{"compound": "elemental silicon", "system": "substitutional Au atom neighboring a vanadium interstitial defect, q = 0, S = 1, approx. C3v", "method": "PBEsol on HSE06 geometries", "total gold spin population [electrons]": -0.04, "total silicon spin population [electrons]": 0.70, "total vanadium spin population [electrons]": 1.34}